Computed values

[MS1] monoclinic O7 Si2 V1 Zr1 in C2: magnetic moment per atom = 0.27 μB per atom
[PET-OMat-S (machine-learned potential)] FeIr7 in Fm-3m (remark: not the ground state): frequency of the lowest Γ-point optical mode (negative values denote imaginary frequencies) = 88.46 cm^-1